galena (lead(II) sulfide) in Fm-3m, No. 225 by hybrid DFT (HSE06) → theoretical least direct gap 0.87 eV [experiment: smallest direct gap 0.41 eV (rocksalt, 300 K, direct)]
thortveitite-type indium germanate by hybrid DFT (HSE06) → theoretical least direct gap 3.91 eV [experiment: band gap 4.43 eV]